First-principles data

DD-PBE0 on HSE06 geometries gives the point defect Au_Ga in wurtzite GaN (charge 0, spin 1, about Cs symmetry, nucleus: Ga with 4 N at 1.93 to 1.95 Å, 3.34 Å from the atom with the most spin) (remark: the ground state is unsure) a ⁶⁹Ga quadrupolar coupling constant CQ of 6.38 MHz and a spin-up minus spin-down electron count in the atom's Voronoi cell of 0.002 electrons.